First-principles data

DFT-HSE06 run on Co1 La1 O3 (C2/c, monoclinic) finished: theoretical energy gap = 2.39 eV [measured: Co1 La1 O3 (perovskite, R-3c): band gap 0.5 eV (low-spin state, t2g to eg gap)]
r2SCAN+rVV10 run on Br5 Hg2 I4 Tl5 (I4/mcm, tetragonal) finished: theoretical density = 7.02 g/cm3, energy above the lowest-energy combination of other phases = -3 meV/atom, crystal binding energy relative to isolated atoms = 2.38 eV per atom
DFT-r2SCAN run on Cu16 Fe9 Se32 Si7 (C2, monoclinic) finished: theoretical density = 5.23 g/cm3, crystal binding energy relative to isolated atoms = 3.77 eV per atom, electronic density of states at the Fermi level N(E_F) = 0.249 per eV per atom
DFT-r2SCAN run on Ge2 Mg5 Sr1 (Immm, orthorhombic) finished: net magnetization = 0.00 Bohr magnetons per atom
DFT-r2SCAN run on Pt4 Zr3 (10-10) (R-3, rhombohedral) finished: surface energy = 1.67 J/m2
DFT-r2SCAN run on As4 S3 Sc8 (C2/m, monoclinic) finished: net magnetization = 0.00 Bohr magnetons per atom
the study of doping limits (r2SCAN+rVV10, against HSE06's band edges) run on defect chalcopyrite ZnAl2Te4 finished: E_CBM − E_pin for n-type doping = 0.58 eV, p-type pinning level E_pin − E_VBM = 0.49 eV, lesser of the p-type doping limit above E_V and the n-type doping limit below E_C = 0.49 eV
DFT-HSE06 run on Bi15 Mg32 O72 Sb1 (P3, trigonal) finished: theoretical band gap with SOC = 2.92 eV
r2SCAN+rVV10 run on Al1 Cs1 O2 (111) (Fd-3m, cubic) (remark: from the mean of two faces 1.7 eV apart; about 0.7 eV less on a face of like energy) finished: CBM depth below vacuum (semi-local functional) = -0.75 eV, ionisation potential from a semi-local functional = 4.63 eV
DFT-r2SCAN run on stannite Cu2CdSiTe4 (I-42m) finished: net magnetization = 0.00 Bohr magnetons per atom
r2SCAN+rVV10 run on Hf1 P1 (30-31) (P-6m2, hexagonal) finished: surface energy = 1.93 J/m2
a fit to the RPA's screening (on r2SCAN's bands) run on BaY2O4 (Pnma) finished: inverse screening length = 1.40 Å⁻¹
DFT-r2SCAN run on Cu5 Gd1 In1 (Pnma, orthorhombic) finished: mean atomic volume = 15.3 Å³ per atom
DFT-r2SCAN run on Hf2TiN (P63/mmc), (10-10) surface (remark: on (10−10), with the saddle 0.91 eV below the gas) finished: r2SCAN E_act for surface dissociation of H2O (gas-phase initial state) = 0.00 eV
r2SCAN+U run on F1 Na1 Ni1 O4 S1 (C2/c, monoclinic) finished: theoretical density = 3.60 g/cm3, energy above the lowest-energy combination of other phases = -13 meV/atom
DFT-r2SCAN run on F4 Na1 Sm1 (P1, triclinic) finished: theoretical density = 5.44 g/cm3, energy above the lowest-energy combination of other phases = -28 meV/atom
HSE06, as a correction to r2SCAN+rVV10 run on ordered Cd0.2Zn0.8Te0.8Se0.2 (010) (Imm2, orthorhombic) finished: IP (HSE06) = 5.71 eV, HSE06 electron affinity = 3.68 eV
DFT-r2SCAN run on LuTa3O9 (P21/m) finished: mean atomic volume = 12.2 Å³ per atom
HSEsol run on Mg8Sn8Sb15Te (C2) finished: net magnetization = 0.00 Bohr magnetons per atom
r2SCAN+rVV10 run on Hg2 Te3 Zn1 (Cc, monoclinic) finished: specific surface energy of the easiest face in its most favourable termination = 0.27 J/m2
DFT-r2SCAN run on Co1 Ge4 Ni3 (Pm, monoclinic) (remark: the magnetic order is undecided) finished: maximum magnetic moment on an individual atom = 0.34 μ_B, magnetic polarization J = 0.00 T, abs(P(E_F)) = 0.00 %, energy of the lowest non-ferromagnetic order relative to the ferromagnetic state = -1 meV per magnetic atom
r2SCAN+rVV10 run on Fe1 P1 Ta1 (Pnma, orthorhombic) finished: ΔH_f = -0.77 eV per atom
DFT-r2SCAN run on Cr3 Ta4 (P6/mmm, hexagonal) finished: elongation of the equilibrium crystal shape = 1, equilibrium crystal shape (ECS) flatness = 1.04, weighted surface energy of the Wulff shape = 2.83 J/m2, formation energy of a 5 nm nanoparticle = 0.403 eV per atom
r2SCAN+U with independent particles and HSE06's gap, where absorption reaches 1 per μm run on NaMnVO4 (Pnma), gap: HSE06, wavelength: 589, thickness: 500 (remark: by direct transitions alone, 0.03 eV above the indirect gap) finished: E(α = 1 μm⁻¹) = 3.60 eV